Crystal & Theory & Remark & Result \\
\hline
Sn on B's site beside an adatom of H in free-standing monolayer h-BN & rev-vdW-DF2 & depends on the cell's size; a lower bound, as the guest's own compounds aren't counted; not checked against measurements & formation energy when neutral (B-rich, with Sn from α-Sn and H from H2 gas) 4.02 eV; formation energy when neutral (N-rich, with Sn from α-Sn and H from H2 gas) 1.47 eV \\
a vacancy of Te beside a vacancy of Te in the same plane in free-standing monolayer 2H-MoTe2 & r²SCAN+rVV10 & not checked against measurements & formation energy when neutral (from solid Te) 4.99 eV; formation energy when neutral (Mo-rich) 4.32 eV; formation energy when neutral (Te-rich) 4.99 eV \\
free-standing puckered GeS ML with Zn at one Ge site & HSE06 hybrid DFT & not checked against measurements & formation energy when neutral (from hcp Zn and diamond-structure Ge) -0.74 eV \\
S-site Ag in free-standing 2H-MoS$_2$ single layer & r²SCAN+rVV10 & a lower bound, as the guest's own compounds aren't counted; not checked against measurements & formation energy when neutral (Mo-rich, with Ag from fcc Ag) 2.09 eV; formation energy when neutral (S-rich, with Ag from fcc Ag) 3.47 eV \\
an adatom of S on free-standing monolayer WS2 (2H) under 2% biaxial compression & r²SCAN+rVV10 & not checked against measurements & formation energy when neutral (from α-S) 1.22 eV; formation energy when neutral (W-rich) 2.47 eV; formation energy when neutral (S-rich) 1.22 eV \\
cross-layer O_SeV_Se complex in suspended monolayer 2H-MoSe$_2$ & rev-vdW-DF2 & a lower bound, as the guest's own compounds aren't counted; not checked against measurements & formation energy when neutral (Mo-rich, with O from O2 gas) -1.06 eV; formation energy when neutral (Se-rich, with O from O2 gas) 0.78 eV \\
W on Se's site beside a vacancy of Se across the layer in free-standing monolayer 2H-WSe2 & r²SCAN+rVV10 & not checked against measurements & formation energy when neutral (from bcc W and solid Se) 8.62 eV; formation energy when neutral (W-rich) 7.00 eV; formation energy when neutral (Se-rich) 10.24 eV \\
Re on Hf's site beside a vacancy of S in free-standing monolayer 1T-HfS2 & HSE06 hybrid DFT & a hybrid suits the metal reservoir poorly; a lower bound, as the guest's own compounds aren't counted; not checked against measurements & formation energy when neutral (Hf-rich, with Re from hcp Re) 4.94 eV; formation energy when neutral (S-rich, with Re from hcp Re) 2.28 eV \\